First-principles data

| Compound | Symmetry | Functional | Result |
|---|---|---|---|
| CaLa₅Te₈ | I-4 | r2SCAN+rVV10 | bulk modulus B_0 52 GPa |
| Rh₂Cd₅ | Pbam | r²SCAN | hyperbolic bandwidth 0.00 eV; average interband dielectric loss factor ε″ over the 800–2500 nm band 21 |